DFT results

Task: estimate the PBE+U result for orthorhombic Sr2Er2Cr4O11 (strontium erbium chromium oxide) (#65) (remark: 4f levels left out).
Answer: calculated lowest unoccupied minus highest occupied band energy on the Brillouin-zone sampling grid (can exceed the band gap, 0 if smaller than 0.1 eV) 1.02 eV

Q: What does PBE+U give for hexagonal Ba3B2Cr3O12 (#189)?
A: The calculated lowest unoccupied minus highest occupied band energy on the Brillouin-zone sampling grid (can exceed the band gap, 0 if smaller than 0.1 eV) is 0.00 eV.

Q: What does DFT-PBE give for Co3Zn2Sn (P-3m1)?
A: The calculated lowest unoccupied minus highest occupied band energy on the Brillouin-zone sampling grid (can exceed the band gap, 0 if smaller than 0.1 eV) is 0.00 eV.

Task: estimate the PBE+U result for RbLi6VO6 (R-3m).
Answer: calculated lowest unoccupied minus highest occupied band energy on the Brillouin-zone sampling grid (can exceed the band gap, 0 if smaller than 0.1 eV) 2.06 eV

Q: What does DFT (r2SCAN) give for monoclinic In3Co3V2O14 (indium cobalt vanadium oxide) (#8)?
A: The calculated lowest unoccupied minus highest occupied band energy on the Brillouin-zone sampling grid (can exceed the band gap, 0 if smaller than 0.1 eV) is 0.31 eV.

Q: What does DFT-PBE give for tetragonal HoNi4Zn4Al4 intermetallic (#139) (remark: 4f levels left out)?
A: The calculated lowest unoccupied minus highest occupied band energy on the Brillouin-zone sampling grid (can exceed the band gap, 0 if smaller than 0.1 eV) is 0.00 eV.